LaBrI₂, selenium substituting for bromine (Se_Br) in a sheet, 1-in-8 replacement by DFT (PBEsol) → net spin magnetization integrated over the cell 1 μB, max. atomic spin moment m_s 0.541 μB
Ga₇AlAs₈ [Fmm2, orthorhombic], titanium substituting for gallium (Ti_Ga) (site 1 of 3), 1-in-21 replacement by r²SCAN+rVV10 → net spin magnetization integrated over the cell 1 μB, max. atomic spin moment m_s 0.817 μB